DFT results

HSE12 run on BaZnO2 (Pna21), (010) surface, 7.3 Å film finished: calculated band gap = 3.92 eV
HSE06 run on monoclinic Cs₃RbAu₂P₂ (Pm) finished: calculated band gap = 1.36 eV
rev-vdW-DF2 run on rhombohedral Hf₃ZrS₈ (R3̄m), sheet, 2 layers finished: electron affinity = 5.51 eV
r2SCAN run on monoclinic Mg₂ZrTiN₄ (P2/m), N-site C (next to 3 Mg, 1 Ti and 2 Zr), 1 in 16 finished: substitution energy = 4.03 eV
r2SCAN run on monoclinic CdSbO₂Cl(0 1 0) surface (P2₁/m), 10.0 Å film finished: surface energy = 0.56 J/m²
PBEsol run on tetragonal U₂N₂Te(1 0 1) surface (I4/mmm), 7.3 Å film finished: work function = 2.25 eV
MS-PBEl run on Magnéli phase Ti₆O₁₁ (P1̄) finished: density of states within about 0.4 eV of the Fermi level = 0.395 states/eV per atom, spin polarisation near the Fermi level = 56.07 %, largest spin moment on one atom = 0.468 μB
PBEsol+DMFT run on rhombohedral Fe₆Co(112̄0) surface (R3̄), 10.5 Å film finished: largest lasting moment of a d shell in the paramagnet = 2.529 μB, largest instantaneous moment of a d shell = 2.753 μB
PBEsol run on tetragonal Zr₃Pt₄Sb₄ (I4̄2m), neutral vacancy on the Zr sublattice (site 1 of 2), 33-atom cell finished: calculated widest gap near the Fermi level = 0.447 eV, calculated gap between filled and empty levels = 0.000 eV
r2SCAN run on monoclinic Ti₂Mo₃Si₄(0 1 0) surface (P2₁/c), 13.2 Å film finished: surface energy = 2.25 J/m²
PBEsol run on tetragonal LaYBi (P4/nmm) finished: formation energy = -0.74 eV per atom
PBEsol run on orthorhombic Ca₂AlSi(0 1 0) surface (Amm2), 6.6 Å film finished: surface energy = 0.98 J/m²